First-principles data

1. trigonal NpAg₂Rb₃Br₉ (P3̄m1, trigonal): r²SCAN+U calculated lowest direct bandgap 0.67 eV, calculated fundamental gap including spin–orbit effects 0.55 eV
2. cubic potassium iodide (KI) (Fm3̄m, cubic): GW (G0W0@r²SCAN) calculated lowest direct bandgap 6.57 eV, quasi-particle pole strength at the valence band top 0.82, Z factor at the conduction band edge 0.86, calculated fundamental gap including spin–orbit effects 6.26 eV, calculated direct gap Eg,dir with spin-orbit coupling included 6.26 eV; vs measured: band gap = 6.2 eV (B1 (NaCl-type))
3. tetragonal arsenious oxide (As₂O₃) (P4₂/n, tetragonal): r²SCAN+rVV10 calculated lowest direct bandgap 3.83 eV; vs measured: As2O3 (monoclinic, P21/c): band gap = 4.0 eV
4. monoclinic K₃PrP₂O₈ (P2₁/m, monoclinic): HSE06 hybrid DFT (remark: 4f levels left out) calculated lowest direct bandgap 6.67 eV
5. monoclinic Np₂RbCs₃Te₆ (C2/m, monoclinic): HSE06 hybrid DFT calculated lowest direct bandgap 1.02 eV
6. monoclinic SiC₃H₉Cl (P2₁/m, monoclinic): HSE06 hybrid DFT calculated lowest direct bandgap 7.31 eV, calculated fundamental gap including spin–orbit effects 7.31 eV
7. rhombohedral Sr₆HoScB₆O₁₈ (R3̄, rhombohedral): HSE06 hybrid DFT (remark: 4f levels left out) calculated lowest direct bandgap 6.62 eV
8. tetragonal AlGa₃P₄ (I4̄2m, tetragonal): GW (G0W0@r²SCAN) calculated lowest direct bandgap 2.50 eV, quasi-particle pole strength at the valence band top 0.78, Z factor at the conduction band edge 0.80, calculated fundamental gap including spin–orbit effects 2.43 eV, calculated direct gap Eg,dir with spin-orbit coupling included 2.47 eV
9. trigonal AcInP₂O₈ (P3̄, trigonal): HSE06 hybrid DFT calculated lowest direct bandgap 6.57 eV, calculated fundamental gap including spin–orbit effects 6.24 eV, calculated direct gap Eg,dir with spin-orbit coupling included 6.53 eV
10. cubic PaMn₄Li₃O₁₂ (Im3̄, cubic): HSE06 hybrid DFT calculated lowest direct bandgap 2.28 eV, calculated fundamental gap including spin–orbit effects 2.12 eV
11. triclinic C₁₄H₂₁N₃OS (P1̄, triclinic): HSE06 hybrid DFT calculated lowest direct bandgap 4.88 eV, calculated fundamental gap including spin–orbit effects 4.87 eV
12. tetragonal BeMgSe₂ (I4̄2d, tetragonal): GW (G0W0@r²SCAN) calculated lowest direct bandgap 4.54 eV, quasi-particle pole strength at the valence band top 0.80, Z factor at the conduction band edge 0.83, calculated fundamental gap including spin–orbit effects 4.43 eV, calculated direct gap Eg,dir with spin-orbit coupling included 4.43 eV
13. orthorhombic TiSrRbF₆ (Imma, orthorhombic): HSE06 hybrid DFT calculated lowest direct bandgap 3.29 eV
14. monoclinic C₈H₁₀BaN₂O₇ (C2/c, monoclinic): HSE06 hybrid DFT calculated lowest direct bandgap 5.68 eV, calculated fundamental gap including spin–orbit effects 5.40 eV
15. Cs3La3ZrSe8 (R-3m): HSE06 hybrid DFT calculated lowest direct bandgap 2.41 eV, calculated fundamental gap including spin–orbit effects 2.26 eV, calculated direct gap Eg,dir with spin-orbit coupling included 2.26 eV
16. trigonal potassium hexafluororhodate(IV) (K₂RhF₆) (P3̄m1, trigonal): HSE06 hybrid DFT calculated lowest direct bandgap 2.36 eV
17. Rb2KU2O7 (Cmcm): HSE06 hybrid DFT calculated lowest direct bandgap 2.84 eV
18. monoclinic hydrazine bisborane (H₁₀B₂N₂) (Pc, monoclinic): r²SCAN+rVV10 calculated lowest direct bandgap 6.54 eV
19. triclinic C₂₂H₂₈Cd₃N₂O₁₄P₂ (P1̄, triclinic): HSE06 hybrid DFT calculated lowest direct bandgap 4.79 eV, calculated fundamental gap including spin–orbit effects 4.79 eV
20. trigonal SnPr₂I₂ (P3̄m1, trigonal): r²SCAN+rVV10 (remark: 4f levels left out) calculated lowest direct bandgap 0.40 eV
21. C12H8O4 (P-1): HSE06 hybrid DFT calculated lowest direct bandgap 3.23 eV, calculated fundamental gap including spin–orbit effects 2.90 eV
22. orthorhombic ThFr₂F₆ (Immm, orthorhombic): HSE06 hybrid DFT calculated lowest direct bandgap 8.16 eV, calculated fundamental gap including spin–orbit effects 7.62 eV, calculated direct gap Eg,dir with spin-orbit coupling included 7.94 eV
23. orthorhombic TiMgCs₂Te₄ (Fddd, orthorhombic): r²SCAN+rVV10 calculated lowest direct bandgap 1.36 eV, calculated fundamental gap including spin–orbit effects 1.34 eV
24. trigonal disodium sulfite (Na₂SO₃) (P3̄, trigonal): HSE06 hybrid DFT calculated lowest direct bandgap 6.73 eV, calculated fundamental gap including spin–orbit effects 6.44 eV